DFT results

Calculations on the (110) surface of In2Si2O7 [C2/m] (10.3 Å film) with HSE06@PBE yield a calculated band gap of 4.4 eV.
With GGA-PBE, we obtain for Cd substituting for Al in In2AlGaO6 [R3] (1 in 4) a lattice constant a of 5.317 Å, a lattice constant c of 14.10 Å, a mean distance from the doped site to its 6 nearest neighbours of 2.262 Å and a change in volume per atom of 4.650 %.
With SCAN, we obtain for a (11-20) slab of NaBeAs [P63/mmc] (3.8 Å thick layer) a calculated band gap of 2.0 eV.
Calculations on W2MoSi6 [C222] with r²SCAN (remark: doubtful: it includes the strain energy of another functional's geometry) yield an energy of formation of -0.3 eV per atom.
With LDA, we obtain for a neutral vacant O site (Va_O) in stishovite (SiO2) (24-atom supercell, Si-rich conditions) (remark: doubtful: it includes the strain energy of another functional's geometry) a defect formation energy of 2.4 eV.
With PBE+D3(BJ), we obtain for Ga4TeSe2S [P3m1] a lattice constant a of 3.824 Å and a lattice constant c of 15.91 Å.
With PBE+D3(BJ), we obtain for a 2D sheet of Al2TeSe [R3m] (thickness 1 layer) a cleavage energy of 0.3 J/m².
With GGA-PBEsol, we obtain for Te-site P (P_Te) in Hg5S4Te [I-4m2] (sublattice concentration 1/5) a lattice constant a of 4.218 Å, a lattice constant c of 30.11 Å, a mean distance from the doped site to its 4 nearest neighbours of 2.459 Å and a change in volume per atom of -1.529 %.
With GGA-PBEsol, we obtain for YScO3 [P21/m] a calculated smallest direct gap of 4.376 eV.
Calculations on Al-site Cd (Cd_Al) in GaAlSb2 [R3m] (sublattice concentration 1/7) with GGA-PBEsol yield a substitution energy of 0.7 eV.
Calculations on YInSc4Ga2N8 [C222] with GGA-PBE yield a volume of 12 Å³ per atom.
Calculations on the (11-20) surface of wurtzite CdS [P63mc] (12.4 Å film) with Stillinger-Weber (force field) yield a surface energy of 0.9 J/m².
Calculations on a (100) slab of Pt2GeSi [Pmn21] (7.3 Å thick layer) with GGA-PBEsol yield a work function of 4.9 eV.
With r²SCAN, we obtain for a neutral vacant O site (Va_O) (site 4 of 4) in SrTaNO2 [C2/m] (40 atoms per supercell) (remark: doubtful: the moment doesn't fit the electron count, so bands are partly filled on this k-mesh) a net spin moment of the cell of 0.815 μB and a largest spin moment on one atom of 0.050 μB.
With GGA-PBE, we obtain for a neutral vacant In site (Va_In) in InGa2AlO6 [R3] (40 atoms per supercell) a net spin moment of the cell of 2.999 μB and a largest spin moment on one atom of 0.423 μB.
Calculations on Sc-site Zn (Zn_Sc) in Ge2Sc2Te5 [P-3m1] (sublattice concentration 1/8) with optB88-vdW (remark: doubtful: it includes the strain energy of another functional's geometry) yield a substitution energy of 2.8 eV.
Calculations on a sheet of Zr2PtSe2S4 with GGA-PBE yield an electron affinity of 4.9 eV.
With HSE, we obtain for a 2D sheet of HfPtS4 [P2/m] (2L) (remark: doubtful: the cells may differ in a second way, such as a distortion that only some of them made, so their differences needn't come from the stated change) a calculated band gap of 1.7 eV.
Calculations on Ba3Zr2SnO9 [P-3m1] with GGA-PBEsol yield a volume of 14 Å³ per atom.
When bulk NaCl (NaCl structure, Fm-3m) is measured, the band gap is 8.6 eV. With HSE06@PBE, we obtain for the (110) surface of rock-salt NaCl [Fm-3m] (7.9 Å film) a calculated smallest direct gap of 5.645 eV.
With optB88-vdW, we obtain for a 2D sheet of CdGeBr2Cl4 (remark: doubtful) a hole mass (harmonic mean over directions) of 5.491 m_e.
With HSE06@PBE, we obtain for HfSSe [C2/m] a calculated band gap of 1.2 eV.
Calculations on Si-II with GFN1-xTB (tight binding) yield a density of states within about 0.4 eV of the Fermi level of 0.531 states/eV per atom.
With GGA-PBEsol, we obtain for Ni-site Zn (Zn_Ni) in MgNiH2 [P4/mmm] (+1% biaxial strain in the (001) plane (indexed on the ordered cell), 12.5% Zn doping) a density of states within about 0.4 eV of the Fermi level of 0.184 states/eV per atom.
With PET-OMat-S (machine-learned potential), we obtain for Sn3PbSeS3 [P4/mmm] a shear modulus (Hill average) of 24.63 GPa, a Young's modulus (Hill average) of 63.97 GPa, a highest zone-centre vibration of the computed cell of 122.7 cm⁻¹, a Poisson's ratio (Hill average) of 0.298, a longitudinal speed of sound in a polycrystal of 3.833 km/s and a transverse speed of sound in a polycrystal of 2.055 km/s.
Calculations on a film, in (111) orientation, of Ir2P (ca. 10 Å thick, outermost iridium exchanged for nickel) with GGA-PBE yield a mean distance to the nearest neighbour of 2.365 Å, a height between the outermost atoms of 7.327 Å and a distance from a replaced site to the nearest atom of the rest of the film of 2.330 Å.
Calculations on the (010) surface of TiSi [Cmmm] (4.1 Å film) with GGA-PBEsol yield a density of states within about 0.2 eV of the Fermi level of 0.589 states/eV per atom.
With vdW-DF-cx, we obtain for a (001) slab of rutile VO2 [P42/mnm] (5.6 Å thick layer) a density of states within about 0.2 eV of the Fermi level of 0.472 states/eV per atom, a spin polarisation near the Fermi level of 95.91 % and a largest spin moment on one atom of 1.077 μB.
With MACE-MPA-0 (machine-learned potential), we obtain for GaBP2 [P3m1] a shear modulus (Hill average) of 46.19 GPa, a Young's modulus (Hill average) of 119.0 GPa, an elastic constant C11 of 132.0 GPa, an elastic constant C12 of 57.20 GPa, an elastic constant C13 of 62.04 GPa and an elastic constant C33 of 248.7 GPa.
With GGA-PBEsol, we obtain for a film, in (111) orientation, of LaH2 (ca. 10 Å thick, outermost hydrogen exchanged for nitrogen) a height between the outermost atoms of 7.826 Å and a distance from a replaced site to the nearest atom of the rest of the film of 2.306 Å.
With r²SCAN, we obtain for Mo-site Nb (Nb_Mo) (site 1 of 4) in TiMo7 [Cmmm] (7.14% Nb-doped) a lattice constant a of 6.332 Å, a lattice constant b of 8.920 Å, a lattice constant c of 4.470 Å, a mean distance from the doped site to its 8 nearest neighbours of 2.752 Å and a change in volume per atom of 0.879 %.
Calculations on Ba2CaNBi [P4/mmm] with GGA-PBEsol (remark: doubtful) yield a shear modulus (Hill average) of 31.94 GPa, a Young's modulus (Hill average) of 77.12 GPa, a Poisson's ratio (Hill average) of 0.207, a longitudinal speed of sound in a polycrystal of 3.826 km/s, a transverse speed of sound in a polycrystal of 2.325 km/s and an elastic Debye temperature of 245.5 K.